{"formula": "substrate-free Hf0.5Zr0.5O2 film with a thickness of 8 cation layers, cut parallel to the (101) plane of the polar Pca21 crystal", "case": "spontaneous polarization along c, Hf/Zr/Hf/Zr plane sequence, top and bottom surfaces each with 1 HF added per 37 Å²", "xc": "one-shot HSE06 on r²SCAN+rVV10 orbitals and geometries", "remark": "not checked against measurements; includes the effect of the field from its faces' net charge; the bare film is only metastable; it may have no barrier to the lower form; only metastable", "adsorption energy per HF relative to the bare film (negative if favorable) [eV]": -2.804}
{"formula": "a free-standing (010) film of 6 cation layers cut from polar orthorhombic (Pca21) HfO2", "case": "polar axis c, with 1 × (3 O replaced by 2 N) on each face per 26 Å² cell", "xc": "one-shot HSE06 on r²SCAN+rVV10 orbitals and geometries", "remark": "not checked against measurements; the bare film is only metastable", "total energy change from the clean film per replacement of 3 O by 2 N, with NH3 uptake and H2O release (exothermic if negative) [eV]": 4.546, "ionisation energy minus that of the adsorbate-free film (taken from the bulk valence band edge, mean of both sides) [eV]": -0.29}
{"formula": "substrate-free ZrO2 film with a thickness of 8 cation layers, cut parallel to the (011) plane of the polar Pca21 crystal", "case": "polar c axis, coverage of 3 HF per 38 Å² on each face", "xc": "r²SCAN+rVV10", "remark": "not checked against measurements; includes the effect of the field from its faces' net charge; the bare film is only metastable", "adsorption energy per HF relative to the bare film (negative if favorable) [eV]": -2.069}